Simulation summary

Calculations on orthorhombic NaAlGeO₄ in Cmc2₁, no. 36 with r2SCAN yield a ρ_calc of 4.75 g/cc, a formation energy ΔEcp relative to the most competing phases of 155 meV atom⁻¹ and an energy of cohesion of 5.13 eV per atom.

Calculations on CuPt-ordered GaAs₀.₅P₀.₅ in R3m, no. 160 with r2SCAN+rVV10 yield a ρ_calc of 4.79 g/cc, a formation energy ΔEcp relative to the most competing phases of 10 meV atom⁻¹ and an energy of cohesion of 3.64 eV per atom.

With r2SCAN+rVV10, we obtain for monoclinic CuPd₂Cl₆ in P2₁/c, no. 14 a ρ_calc of 4.15 g/cc and an energy of cohesion of 3.04 eV per atom.

With r2SCAN+rVV10, we obtain for monoclinic Rb₃AuHg₂Pb₂ in C2/m, no. 12 a ρ_calc of 7.42 g/cc, a formation energy ΔEcp relative to the most competing phases of 49 meV atom⁻¹ and an energy of cohesion of 2.01 eV per atom.

With PBE, we obtain for MAX-phase Mo₂GaC a ρ_calc of 8.46 g/cc, a formation energy ΔEcp relative to the most competing phases of 15 meV atom⁻¹, an energy of cohesion of 5.91 eV per atom and a N(EF) of 0.58 per eV per atom. Measurements on it find a density of 8.79 g/cm³ (theoretical density from lattice parameters).

With r2SCAN, we obtain for Zn in R-3m a ρ_calc of 7.23 g/cc, an energy of cohesion of 1.45 eV per atom and a N(EF) of 0.204 per eV per atom. As measured, Zn (P63/mmc) has a cohesive energy of 131 kJ/mol (heat of atomization). As measured, Zn (distorted hcp, P63/mmc) has a density of 7.14 g/cm³ (298 K).

Calculations on orthorhombic MnNb₄N₅ in Cmcm, no. 63 with r2SCAN yield a ρ_calc of 7.80 g/cc, a formation energy ΔEcp relative to the most competing phases of 17 meV atom⁻¹, an energy of cohesion of 6.47 eV per atom and a N(EF) of 0.13 per eV per atom.

With PBE, we obtain for tetragonal BeCN₂ in I4̄2d, no. 122 a ρ_calc of 2.10 g/cc, a formation energy ΔEcp relative to the most competing phases of 19 meV atom⁻¹ and an energy of cohesion of 5.96 eV per atom.